Computed values

Calculations on DyPtGa (Pnma) with HSE06 yield a density of states within about 0.4 eV of the Fermi level of 0.421 states/eV per atom, a spin polarisation near the Fermi level of 7.02 % and a largest spin moment on one atom of 5.049 μB.

With HSE06, we obtain for a neutral Co-on-Sc antisite (12-fold site) in Sc2Co12P7 (P-6) (42-atom cell) (remark: doubtful: the average over energy may be far from the value at the Fermi level itself, and can even change the other way) a density of states within about 0.4 eV of the Fermi level of 0.183 states/eV per atom and a spin polarisation near the Fermi level of 58.82 %.